Computed values

When KTaO3 (Pm-3m) is measured, the shear modulus is 124 GPa, the Young's modulus is 316 GPa and the Poisson's ratio is 0.27. KTaO3 (space group No. 65) was studied in r2SCAN, where its G_Hill equals 69.42 GPa, its isotropic Young's modulus in the Voigt–Reuss–Hill (VRH) scheme equals 180.3 GPa, its energy per atom referenced to the Pm-3m structure equals 40.40 meV atom⁻¹, its Poisson's ratio (Voigt–Reuss–Hill average) equals 0.298 and its longitudinal acoustic velocity (polycrystalline average) equals 6.034 km s⁻¹. Within PBEsol, Na2FeO4 (space group No. 63) (remark: doubtful) is found to have an electron effective mass of 2.80 m_0. Within PBEsol, CaCoPtSi2 (space group No. 119) is found to have a N(E) within ~0.2 eV of EF of 0.533 states/eV per atom, a spin polarisation of the electronic states near the Fermi level of 15.09 %, a G_Hill of 63.26 GPa, an isotropic Young's modulus in the Voigt–Reuss–Hill (VRH) scheme of 161.4 GPa, an elastic stiffness c11 of 181.2 GPa and an elastic stiffness c12 of 50.59 GPa. In3AlP2Sb2 (space group No. 115) was studied in CAM-B3LYP, where its calculated electronic band gap equals 3.27 eV. Within r2SCAN, CaFe3O4 (space group No. 221) (↑↑↓) is found to have a net magnetization of 0.50 μB per atom. Within LDA, Ca5Ga4Ge (space group P4/mmm) is found to have a calculated electronic band gap of 0.00 eV. Within PET-OMat-S (machine-learned potential), LiYbAu2P2 (space group P-3m1) (on the lattice of LiYbCu2P2) is found to have an elastic stiffness c11 of 312.2 GPa, an elastic stiffness c12 of 165.6 GPa, an elastic stiffness c13 of 117.9 GPa, an elastic stiffness c33 of 186.5 GPa and an elastic stiffness c44 of 27.56 GPa. When Zr2Si (tetragonal, I4/mcm) is measured, the band gap is 0 eV (metallic, no gap). Zr2Si (space group No. 129) was studied in LDA (VWN), where its calculated electronic band gap equals 0.00 eV. CdSn3S4 (space group No. 166) was studied in PET-OMAD-S (machine-learned potential), where its frequency of the lowest Γ-point optical mode (negative values denote imaginary frequencies) equals 28.89 cm⁻¹. Within GAM, Xe (space group No. 225) (under 8 GPa) is found to have an electron effective mass of 0.42 m_0. Within LDA, CsScMnI6 (space group No. 149) (biaxial ε∥ = +3%, (0001) plane) is found to have a net magnetization of 0.56 μB per atom. Within PET-OMat-S (machine-learned potential), ScPtNiGa (space group No. 186) is found to have a G_Hill of 44.41 GPa, an isotropic Young's modulus in the Voigt–Reuss–Hill (VRH) scheme of 119.3 GPa, an elastic stiffness c11 of 196.2 GPa, an elastic stiffness c12 of 104.2 GPa, an elastic stiffness c13 of 88.61 GPa and an elastic stiffness c33 of 184.9 GPa. Within r2SCAN, MgNa2SnSe4 (space group No. 82) is found to have an electron effective mass of 0.31 m_0. Within r2SCAN, CsCl-type ScSb is found to have a ρ of 5.814 g/cc, a mean nearest-neighbour (NN) spacing of 3.139 Å, a cell length a of 3.624 Å and a mean distance between the scandium site and the 8 closest atoms of 3.139 Å. CrRu5Si4 (space group No. 123) was studied in r2SCAN (remark: not the ground state), where its heat of formation equals -0.54 eV/atom. Within PBEsol, VFe5S8 (space group Pm) (-2.4% biaxial strain in the (001) plane) is found to have a N(E) within ~0.4 eV of EF of 0.719 states/eV per atom, a strain energy per atom of 10.70 meV atom⁻¹ and an average in-plane normal stress (+ tensile, − compressive) of -4.934 GPa.